DFT results

Within r2SCAN meta-GGA, the Sr-Mg-Ga compound Sr4MgGa (C2/c, #15) is found to have an electrons per atom (filled shells, Ga 4s) of 1.7, a band centre from the Fermi level (filled shells, Ga 4s) of -5.43 eV, an electrons per atom (filled shells, Ga 4p) of 3.3 and a band centre from the Fermi level (filled shells, Ga 4p) of -0.85 eV.